When TlGeClF6 in P1 is calculated with DFT-r2SCAN, the electron density of states mass is 0.58 m_e, the effective density of conduction states at 300 K is 1.1e+19 per cm³, the hole mass is 19 m_e, the hole density of states mass is 22 m_e, the effective density of valence states at 300 K is 2.6e+21 per cm³ and the distance to the next valence band is 0.21 eV.
We ran r2SCAN+rVV10 on K2HgSe in Fm-3m and found that its electron density of states mass is 1.1 m_e, its effective density of conduction states at 300 K is 2.8e+19 per cm³, its distance to the next conduction band is 0.65 eV, its hole mass is 0.70 m_e, its hole density of states mass is 2.0 m_e and its effective density of valence states at 300 K is 7.1e+19 per cm³.